First-principles data

When Cl4 Gd1 Li1 (I4₁/a) is calculated with PBE, the formation energy per atom is -2.15 eV/atom.
When silicon (Si) (P4₁2₁2) (no spin) is calculated with r2SCAN, the volumetric mass density is 2.26 g cm⁻³ and the crystal binding energy relative to isolated atoms is 4.62 eV/atom. Measurements on Si (diamond, Fd-3m) find a density of 2.329 g/cm³ (300 K) and a cohesive energy of 4.64 eV per atom (0 K).
We ran HSE06 on lead lutetium tantalate (Pb₂LuTaO₆) (Fm-3m) and found that its calculated VBM–CBM gap is 3.49 eV.
We ran r2SCAN+U+rVV10 on V8O7F2 (P-3m1) and found that its atomic volume is 10.3 Å^3/atom.
We ran r2SCAN on Ac1 Ba2 Bi1 O6 (R-3) and found that its net magnetic moment μ is 0.00 μB per atom.
When Sc3BC4 (Immm) is calculated with r2SCAN, the volumetric mass density is 3.87 g cm⁻³, the energy relative to competing phases is 322 meV per atom, the crystal binding energy relative to isolated atoms is 6.37 eV/atom and the DOS at the Fermi level is 0.18 per eV per atom.
We ran r2SCAN on Bi2 C1 Ti2 Tl1 (P6₃/mmc) and found that its formation energy per atom is -0.43 eV/atom.
We ran DD-RSH-CAM on Al1 Ca1 H1 Si1 (P3m1) and found that its calculated DD-RSH-CAM minimum direct gap minus fundamental gap is 0.81 eV.
When Ag2 F6 Ir1 Li1 (R-3) (gap: HSE06, wavelength: 589, thickness: 500) is calculated with r2SCAN with independent particles and HSE06's gap, the independent-particle electronic dielectric constant is 3.03.
We ran r2SCAN on Nb4H7 (P-43m) and found that its net magnetic moment μ is 0.00 μB per atom.
We ran r2SCAN on barium hexafluoroplumbate (BaPbF₆) (R-3) and found that its volumetric mass density is 6.33 g cm⁻³, its energy relative to competing phases is -29 meV per atom and its crystal binding energy relative to isolated atoms is 4.23 eV/atom.
When F6 Pb2 Zn1 (P2₁/c) is calculated with HSE06, the calculated smallest direct gap is 5.98 eV, the volumetric mass density is 7.34 g cm⁻³ and the energy relative to competing phases is 13 meV per atom.
We ran HSE06+D3 on bismuth orthoborate (BiBO₃) (R-3c) and found that its calculated VBM–CBM gap is 3.74 eV.
When CdMn2O3 (Cc) (start: HSE06) is calculated with spin-polarised G₀W₀@HSE06, the energy of the lowest unoccupied d state relative to the CBM (G0W0 on HSE06) is 4.78 eV.
When In1 K1 O2 (R-3m) is calculated with r2SCAN, the net magnetic moment μ is 0.00 μB per atom.
We ran r2SCAN on Ag1 Al3 Te5 (P1) and found that its volumetric mass density is 4.84 g cm⁻³, its energy relative to competing phases is 5 meV per atom and its crystal binding energy relative to isolated atoms is 3.28 eV/atom.